First-principles data

Within PET-OMAD-S (machine-learned potential), GeSi3 (No. 25) (P = 3 GPa) is found to have a volume of 19.9 Å³/atom.